Calculated properties

compound; symmetry; case; theory; remark; result
Na5H4F; R-3m; -1% biaxial strain in the (0001) plane; PET-MAD-S 1.6 (machine-learned potential); -; "strain energy 0.523 meV atom⁻¹; mean biaxial stress (tension positive) -0.645 GPa"
Ti3InN; Pm-3m; +1.2% biaxial strain in the (111) plane; PET-OMat-S+D3(BJ) (machine-learned potential); -; "strain energy 2.611 meV atom⁻¹; mean biaxial stress (tension positive) 2.420 GPa"
HfTi2Cr2N5; R3m; -1.2% biaxial strain in the (10-10) plane; SevenNet-0 (machine-learned potential); -; "strain energy 2.182 meV atom⁻¹; mean biaxial stress (tension positive) -2.925 GPa"
Bi12HfO20; I23; +3.6% biaxial strain in the (001) plane; PET-OMAD-S (machine-learned potential); -; "strain energy 15.53 meV atom⁻¹; mean biaxial stress (tension positive) 3.930 GPa"
BaSrZrTiO6; F-43m; +3% uniaxial strain along [001]; PET-OMAD-S (machine-learned potential); -; "strain energy 9.023 meV atom⁻¹; uniaxial tensile stress (negative in compression) 7.024 GPa"
famatinite-type In3GaAs4; I-42m; +1.5% uniaxial strain along [001]; r2SCAN; -; "strain energy 1.083 meV atom⁻¹; uniaxial tensile stress (negative in compression) 0.892 GPa"
WFe2Ni; P4/mmm; -0.8% biaxial strain in the (001) plane; PET-OMat-S (machine-learned potential); -; "strain energy 1.405 meV atom⁻¹; mean biaxial stress (tension positive) -2.463 GPa"
Cd7Se3Te4; R3m; +1.2% shear strain between [1-100] and [0001]; SevenNet-0 (machine-learned potential); -; "strain energy 0.139 meV atom⁻¹; tangential stress 0.111 GPa"
AuAl8; I4/mmm; +1.5% biaxial strain in the (100) plane, other dimensions held; EAM (force field); -; "strain energy 3.850 meV atom⁻¹; mean biaxial stress (tension positive) 2.288 GPa"
CrFeH; Pmma; +1.5% biaxial strain in the (100) plane; r2SCAN; doubtful; strain energy 6.260 meV atom⁻¹
Lu2Sc6SbAs7; Imm2; +2% uniaxial strain along [010], other dimensions held; PBEsol; -; "strain energy 4.486 meV atom⁻¹; uniaxial tensile stress (negative in compression) 3.515 GPa"
GaIn4As2Sb3; I-4m2; +3% uniaxial strain along [100]; vdW-DF2; -; "strain energy 3.889 meV atom⁻¹; uniaxial tensile stress (negative in compression) 1.231 GPa"